DFT results

orthorhombic (Pca2_1) Hf₀.₅Zr₀.₅O₂(001) ferroelectric capacitor with Mo(110) electrodes at zero bias, 8 cation planes thick, ordered alloy, bcc Mo strained to fit the film, abrupt single-domain model, polarization counted from cubic fluorite, with 1/6 O removed for each outermost cation at its top interface, at the bottom electrode | LDA on r²SCAN+rVV10 geometries (remark: the same calculation in r2SCAN+rVV10 missed its lab check; includes any change in the interface's bonding) | change in the electron barrier on polarization switching (pointing away from the electrode minus toward it): 0.05 eV
a shorted capacitor of wurtzite Al0.67Sc0.33N (0001) between W(110) electrodes, 8 cation planes thick, ordered alloy with zigzag chains of the rarer cation, bcc W strained to fit the film, abrupt single-domain model, with 1 N added for each outermost cation at its top interface, at the top electrode | PBEsol with a finer k-mesh on r²SCAN+rVV10 geometries (remark: the same calculation in r2SCAN+rVV10 missed its lab check; an electrode reconstructed; includes any change in the interface's bonding) | change in the electron barrier on polarization switching (pointing away from the electrode minus toward it): 0.37 eV